{"compound": "Sc(Me-amd)3 adsorbed on Al/Sc-terminated Al3Sc(111) precovered with 2.5 CH3CH(CH2)CH3 per nm²", "system": "2.03 nm² cell, Me-amd: N,N'-dimethylacetamidinate", "method": "rev-vdW-DF2", "r_max(Sc–C), adsorbate-internal bonds [Å]": 2.62, "longest C–C bond in the adsorbed species [Å]": 1.51}